At the OFR2 level, SrPtSb [P63/mmc] shows a volume of 26.4 Å3/atom.
At the MACE-MPA-0 (machine-learned potential) level, PtAgCu2 [No. 10] shows a lowest zone-centre optic mode frequency (negative when imaginary) of 49.96 1/cm.
According to SevenNet-0 (machine-learned potential), Cu4Ag5 [No. 139] has a volume of 15.3 Å3/atom.
According to GGA-PBEsol, InScN2 [P-3m1] (P-3m1 order with 25% unlike pairs) has an enthalpy of formation of -0.90 eV atom⁻¹.
According to sX-LDA, HfSnS4 [No. 12] (biaxial ε∥ = +3%, (100) plane) has a calculated band gap of 0.46 eV.
At the r2SCAN+D3(BJ) level, W2ReSSe5 [No. 8] shows an enthalpy of formation of -0.50 eV atom⁻¹.
According to DFT-LDA, Co6CuAg [No. 25] has an electronic density of states near the Fermi level (within about 0.2 eV) of 1.152 states/eV per atom, a near-EF spin polarization of -71.91 % and a highest spin moment of any atom of 1.686 Bohr magnetons.
At the GGA-PBEsol level, ZnIn2 [Fm-3m] shows a νH of 0.377, a vL (polycrystal) of 3.078 km/s, a transverse acoustic velocity vT in polycrystalline form of 1.367 km/s and a θD from elastic constants of 161.7 K.
At the SCAN0 level, CoI3 [C2/m] (-0.8% uniaxial strain along [010]) shows a calculated lowest direct band-gap energy E_dir of 2.588 eV.
At the SevenNet-l3i5 (machine-learned potential) level, Na2PbMnP2O8 [No. 164] shows a volume of 12.9 Å3/atom.
At the MS2 level, AlAuB4 [P6/mmm] shows a volume of 9.4 Å3/atom.
According to GGA-PBEsol, AgCu [No. 166] (ε = +1.5% along [0001], all other strain components zero) has an electronic density of states near the Fermi level (within about 0.2 eV) of 0.287 states/eV per atom, a Fermi velocity averaged over the Fermi surface of 12.15 10⁵ m/s, a total energy per atom referenced to zero strain of 2.281 meV/atom and a uniaxial stress (tension positive) of 3.349 GPa.
According to r²SCAN, Pd5Si2 [No. 15] (under 4 GPa) has a volume of 14.4 Å3/atom.
At the HSE06+D3 level, C10H16O5 [No. 1] (under 2 GPa) shows a volume of 7.3 Å3/atom.
At the mBEEF level, GaAl4NAs4 [No. 44] (remark: doubtful: it includes the strain energy of another functional's geometry) shows an enthalpy of formation of -0.58 eV atom⁻¹.
At the HSE level, CsBiSSe [No. 160] (biaxial ε∥ = -1.6%, (0001) plane) shows a calculated band gap of 1.90 eV.